aqueous half-reaction [VOF2(OH)(H2O)2] + H⁺ + e⁻ ⇌ [VOF2(H2O)3] by PBE0-D3(BJ)/SMD//B3LYP-D4 with 12 explicit outer waters (remark: the method's mean absolute error on like measurements is 0.19 V; a species may have a lower form) => standard reduction potential vs SHE 1.25 V
H-passivated Ge(111), reaction Si3H8(g) + H* → SiH3* + Si2H6(g) (exchange with a surface group; the two bonds swap partners) at a surface Ge atom, surface cell area 1.25 nm² by RPBE//r2SCAN+rVV10 (remark: not checked against measurements) => adsorption energy before reaction (negative if bound) 0.26 eV, reaction energy (from the separated reactants to the separated products) -0.15 eV, reaction energy (from the separated reactants to the adsorbed products, before desorption) -0.01 eV, desorption energy of the gaseous product -0.14 eV
O-vacancy defect near the interface between GeO2 and Ge(001), 0.8 Å into the Ge from interface 2, at a site bonded to 2 Ge, Fermi level at the VBM of Ge, against O2 molecules by r2SCAN (remark: one site in one model; not converged with the cell's size; not checked against measurements) => formation energy (charge -1) 3.70 eV, formation energy (charge -2) 4.27 eV
amorphous HfO2 surface bearing 6.7 OH groups per nm², reaction O-H* + HfI4 → O-HfI3* + HI at a full inhibitor layer of butanethiol (bound by BuSH + OH* → C4H9S* + H2O; 3.3 per nm²), less one molecule per cell,, 1.19 nm² periodic slab, gas held at 10 Pa by transition-state theory on HSE06-D3(BJ)//r2SCAN+rVV10 (remark: not checked against measurements; an unconfirmed saddle; one patch of a glass that a learned potential made; the separated products may be too high; with estimated vibrations) => log10 of the net rate per site in s⁻¹, ignoring competing reactions (150 °C) 1.0, log10 of the net rate per site in s⁻¹, ignoring competing reactions (250 °C) 3.5, log10 of the net rate per site in s⁻¹, ignoring competing reactions (350 °C) 3.9
[IrCl5(H2O)]⁻ anion in water, octahedral, spin multiplicity 2 by ωB97M-V/SMD//B3LYP-D4 with no outer waters => lowest Wiberg bond order from Ir to Cl 0.57, highest Wiberg bond order from Ir to Cl 0.62, Wiberg bond order from Ir to water 0.28
diamond cubic silicon (space group Fd-3m, #227), H_{i}-Pd_{Si} pair, charge 0, spin 1/2, about C1 symmetry, nucleus: Si with 4 Si at 2.35 to 2.36 Å, 3.85 Å from the atom with the most spin by r2SCAN on HSE06 geometries (remark: the isotropic part lacks core polarization) => isotropic ²⁹Si hyperfine coupling a -22.6 MHz, axial ²⁹Si hyperfine coupling b (A∥ = a + 2b) -3.76 MHz
O vacancy decorated with 2 H atoms near the amorphous HfO2/amorphous InGaZn4O7 interface, 0.9 Å from interface 2 on the amorphous InGaZn4O7 side by HSE06 (remark: one site in one model; a metastable level; the glass itself may hold the carrier; a nearby site is lower; a lower state of another sort isn't counted; this method missed its lab check) => transition level above valence band of amorphous InGaZn4O7 (+1/0) 2.36 eV
polar tetragonal (P4mm) BaTiO3(001) slab between the (001) faces of two short-circuited rhodium electrodes, 17 cation planes thick, ending in BaO, fcc Rh strained to fit the film, abrupt single-domain model, planes counted from the interface that the polarization points away from by r2SCAN+rVV10 (remark: not checked against measurements) => out-of-plane polar cation-anion offset in cation plane 1 0.38 Å, out-of-plane polar cation-anion offset in cation plane 2 0.13 Å, out-of-plane polar cation-anion offset in cation plane 3 0.16 Å, out-of-plane polar cation-anion offset in cation plane 4 0.15 Å, out-of-plane polar cation-anion offset in cation plane 5 0.15 Å, out-of-plane polar cation-anion offset in cation plane 6 0.15 Å
amorphous TiO2 surface bearing 4.1 OH groups per nm², reaction butanal → C4H7O* + H* (as an enolate), 1.46 nm² surface unit cell by r2SCAN+rVV10 (remark: this method missed its lab check on barriers; one patch of a glass that a learned potential made) => activation barrier (from the adsorbed state) 1.06 eV, transition-state energy (relative to the separated reactants) -0.17 eV
amorphous InGaZnO_x (In/Ga/Zn molar ratio 1/2/1), O atom (bonded to 1 Ga and 3 Zn at 1.91 to 2.10 Å), melt-quench model no. 2, without defects by HSE06 on r2SCAN geometries (remark: such values missed their lab check; a learned potential made the glass) => quadrupole coupling C_Q of ¹⁷O -4.07 MHz
amorphous InGaZnO_x (In/Ga/Zn molar ratio 3/1/1), O atom (bonded to 1 In and 2 Ga; to 2 In and 1 Ga without the defect; 2.46 Å from the defect) at interstitial H (charge -1; as H on metal; nearest metals In at 1.8 Å, In at 2.2 Å, Ga at 2.9 Å, In at 3.0 Å and Zn at 3.7 Å) by LAK on r2SCAN geometries (remark: such values missed their lab check; a learned potential made the glass; usually not the lowest form at this charge; includes a lasting rearrangement of the glass) => quadrupole coupling C_Q of ¹⁷O 4.75 MHz
gas-phase dissociation TiF4(NHMe2) → TiF4 + HNMe2 by r2SCAN-D4//ωB97X-D3(BJ) (remark: not checked against measurements) => bond dissociation energy at 0 K 0.97 eV
aqueous cleavage of the Ge-H bond of GeH(GeH3)2-H (a cluster model of germanium) by water (helped by NH3), direct reaction in 1 M etchant without forming an adduct, 3 extra explicit solvent waters by ωB97M-V/C-PCM//B3LYP-D4 (remark: this method missed its lab check) => Gibbs energy of the reactant complex relative to the separated reactants (25 °C) 42.7 kJ/mol, Gibbs energy of the transition state relative to the separated reactants (Ge-O forms, Ge-H breaks and H transfer, 25 °C) 151.1 kJ/mol, Gibbs energy of the product complex relative to the separated reactants (25 °C) 31.9 kJ/mol
lone Zn atom on a substrate-free h-BN monolayer with a four-atom hole left by taking out one N and its three nearest neighbours by RPBE on r2SCAN+rVV10 geometries (remark: the same calculation in r2SCAN+rVV10 missed its lab check) => binding energy (at its deepest site, against the free atom, positive if bound) 2.04 eV, energy relative to an adatom on the pristine sheet (at its deepest site) -2.14 eV
amorphous InGaZnO_x (In/Ga/Zn molar ratio 1/1/2), In atom (bonded to 6 O; 3.56 Å from the defect) at an O vacancy holding one H (charge -1; as H on metal; the missing O was bonded to 3 In and 1 Zn; nearest metals Zn at 1.9 Å, In at 2.2 Å, In at 2.6 Å, In at 3.1 Å and Zn at 3.7 Å) by r2SCAN (remark: not checked against measurements; a learned potential made the glass; metals trap two of the electrons, and in HSE06 such forms are almost never as stable as charge +1; includes a lasting rearrangement of the glass; without the cell's charged background, about 0.2 eV higher per unit of positive charge; with the core hole its sign may differ) => initial-state In 1s binding-energy shift (relative to its element's mean in the defect-free film) -0.14 eV, initial-state In 1s binding-energy shift (relative to the same atom without the defect) 0.04 eV
α-quartz SiO2 (space group P3221), C on Si's site next to interstitial O, charge +1, spin 1/2, about C1 symmetry, nucleus: Si with 4 O at 1.59 to 1.71 Å, 2.44 Å from the atom with the most spin by HSE06 => net spin on the atom (in its Voronoi cell) 0.004 electrons, net s spin on the atom (in its PAW sphere) -0.001 electrons, net p spin on the atom (in its PAW sphere) -0.001 electrons, net d spin on the atom (in its PAW sphere) 0.002 electrons
tBuCOOH adsorbed on Mo(110), with half a layer of O in threefold hollows (2×1), undissociated, 0.89 molecules/nm² by rev-vdW-DF2 => shortest bond from adsorbate O to surface Mo 2.23 Å
a stack of amorphous HfO2 between TiN(111) electrodes with 5.2 more O per nm², interface 1 by LAK (remark: one small model of the interface; the same calculation in HSE06 failed its lab check on electron barriers) => hole barrier from the Fermi level to the oxide's VBM 4.19 eV
In-doped rutile TiO2 with 2 In replacing Ti and 1 O vacancy per 12 formula units, most stable configuration found, fully relaxed, Pm symmetry, ideal rutile axes, a ≤ b by LDA (remark: not checked against measurements; the rutile cell can't hold a distortion that may lower it) => lattice constant a 4.602 Å, lattice constant b 4.602 Å, lattice constant c 3.012 Å, volume per formula unit 31.87 Å³, largest deviation of a cell angle from 90° 2.3 degrees
amorphous InGaZnO_x (In/Ga/Zn molar ratio 5/1/3), In atom (bonded to 5 O; 2.95 Å from the defect) at an O vacancy (charge 0; the missing O was bonded to 3 In; nearest metals In at 2.0 Å, Zn at 2.2 Å, In at 2.4 Å, In at 2.5 Å and In at 2.9 Å) by r2SCAN (remark: not checked against measurements; a learned potential made the glass; the structure isn't a minimum in HSE06; it may ionize in a larger cell; with the core hole its sign may differ) => initial-state In 1s binding-energy shift (relative to its element's mean in the defect-free film) -0.05 eV, initial-state In 1s binding-energy shift (relative to the same atom without the defect) 0.04 eV
gas-phase reaction In(hfac)3 + H2O → In(OH)(hfac)2 + Hhfac, hfac: hexafluoroacetylacetonato by ωB97M-V//PBE0-D3(BJ) (remark: not checked against measurements) => reaction enthalpy at 298 K 101.1 kJ/mol, Gibbs energy of reaction at 298 K and 1 bar 82 kJ/mol, Gibbs energy of reaction at 500 K and 1 bar 68 kJ/mol, Gibbs energy of reaction at 700 K and 1 bar 53 kJ/mol
one In atom on a free-standing trigonal-prismatic (1H) TaS2 monolayer lacking one S atom in the upper face and the S atom directly beneath it, adsorbed state, relaxed by rev-vdW-DF2 (remark: the same calculation in r2SCAN+rVV10 missed its lab check) => distance from the sheet's mid-plane 2.99 Å
Pt2Te3 (space group R-3m, #166), r2SCAN-relaxed structure by HSE06 (remark: without dispersion, so weakly bound layers or chains may lie too far apart) => ballistic conductance per area (across the (0001) plane) 0.123 ×10¹⁵ S/m², ballistic conductance per area (across the (10-10) plane) 0.282 ×10¹⁵ S/m², ballistic conductance per area (across the (11-20) plane) 0.277 ×10¹⁵ S/m², ballistic conductance per area (across the (10-11) plane) 0.283 ×10¹⁵ S/m²
4H-SiC (space group P63mc), Cl on C's site next to interstitial H, 4H polytype, charge -1, spin 1/2, on the hexagonal site of C, about C1 symmetry, nucleus: C with 4 Si at 1.88 to 1.91 Å, 4.4 Å from the atom with the most spin by r2SCAN on HSE06 geometries (remark: in a test radical the isotropic part was over 25% off the all-electron value) => isotropic ¹³C hyperfine coupling a 23.5 MHz, axial ¹³C hyperfine coupling b (A∥ = a + 2b) 1.77 MHz
ruthenium aluminide (RuAl) (space group Pm-3m, #221), B_{Al} by RPBE + defect scattering theory (remark: not checked against measurements) => residual resistivity in the dilute limit 3.75 μΩ cm per at.%
the gas-phase dissociative electron attachment e⁻ + Ru(OMe)2 → Ru(OMe)⁻ + OCH3 by PBE0-D3(BJ)//ωB97X-D3(BJ) (remark: not checked against measurements; a ground state's spin is unsure) => thermochemical threshold energy at 0 K 2.50 eV
amorphous InGaZnO4, In atom (bonded to 6 O; 3.16 Å from the defect) at interstitial H (charge +1; as a hydroxyl; nearest metals In at 2.5 Å, Ga at 2.5 Å, Zn at 2.5 Å, In at 2.5 Å and In at 3.0 Å) by r2SCAN (remark: not checked against measurements; a learned potential made the glass; without the cell's charged background, about 0.2 eV higher per unit of positive charge; with the core hole its sign may differ) => initial-state In 1s binding-energy shift (relative to its element's mean in the defect-free film) -0.26 eV, initial-state In 1s binding-energy shift (relative to the same atom without the defect) 0.10 eV
amorphous Al2O3 between TiN(001) electrodes with 5.2 more O per nm², Al atom (bonded to 4 O at 1.78 to 1.80 Å; 3.2 Å into the amorphous Al2O3 from the electrode's outer plane) in a stack by LAK ΔSCF on r2SCAN geometries (remark: atoms' shifts narrowly missed their lab check; one small model of the interface; the stack has a lower, rebuilt form; the shift's zero is unsure by a few tenths of an eV; the frozen core made Al's shifts 12% off in test molecules) => core-level Al 2p binding-energy shift (relative to the mean line 3 to 5.5 Å from the metal in the amorphous Al2O3) -0.30 eV
hydrogen-passivated silicon (001) surface with 2×1 periodicity, reaction AsH3(g) + H* → AsH2* + H2(g) (exchange with a surface group; the two bonds swap partners) at a surface Ge atom next to Si, surface cell area 2.36 nm² by r2SCAN+rVV10 (remark: not checked against measurements) => activation barrier (from the adsorbed state) 1.87 eV, transition-state energy (relative to the separated reactants) 1.69 eV, reverse barrier (from the adsorbed products) 2.20 eV, overall barrier (largest rise from any state to a later one, desorption included) 1.87 eV
gaseous AlEt3, name: triethylaluminium by r2SCAN-D4//ωB97X-D3(BJ) => adiabatic ionization energy 7.92 eV
HCN surface species on a TaSi2(10-12) slab with silicon termination by rev-vdW-DF2 => shortest bond from adsorbate C to surface Si 1.87 Å, shortest bond from adsorbate C to surface Ta 2.35 Å, shortest bond from adsorbate N to surface Si 1.82 Å, shortest bond from adsorbate N to surface Ta 2.28 Å, C-H bond length within the adsorbate 1.10 Å, C-N bond length within the adsorbate 1.41 Å
perovskite-type BaTiO3, (001) film at +2% biaxial strain, space group Amm2, pseudocubic axes a ≤ b, single domain at 0 K and fixed strain by LDA (remark: the same calculation in r2SCAN+rVV10 missed its lab check; the cell is polar, so this may be a frozen ferroelectric's response) => permittivity between fields of ±1 MV/cm (normal to the film) 97.4, polarization induced by 1 MV/cm (normal to the film) 8.53 μC/cm², energy density stored at 1 MV/cm (normal to the film) 4.05 J/cm³